rhombohedral yttrium indium oxide (space group No. 148) by a fit to the RPA's screening (on r2SCAN's bands) → screening wavenumber 1.42 Å⁻¹
rhombohedral O12 U1 Y6 (space group No. 148) by a fit to the RPA's screening (on r2SCAN's bands) → screening wavenumber 1.41 Å⁻¹
orthorhombic perovskite praseodymium gallate by a fit to the RPA's screening (on r2SCAN's bands) → screening wavenumber 1.44 Å⁻¹
Zr3WN6 (space group Cmc21) by a fit to the RPA's screening (on r2SCAN's bands) → screening wavenumber 1.44 Å⁻¹